Simulation summary

When MeCHO adsorbed on bare RuO2(110) (coverage 0.85 × 10¹⁴ cm⁻², molecular state) is calculated with vdW-DF2, the shortest O-Ru bond length between adsorbate and surface is 1.99 Å.
We ran r2SCAN+rVV10 on BuOH adsorbed on bare Ru(0001) (coverage 0.99 × 10¹⁴ cm⁻², molecular state) and found that its shortest O-Ru bond length between adsorbate and surface is 2.24 Å, its maximum adsorption-induced C–O bond length change is 0.023 Å, its maximum adsorption-induced C–H bond length change is 0.020 Å and its maximum adsorption-induced O–H bond length change is 0.010 Å.
When H2O on an initially clean (110) surface of RuAl (coverage 1.00 × 10¹⁴ cm⁻², molecular state) is calculated with RPBE, the shortest O-Ru bond length between adsorbate and surface is 2.46 Å.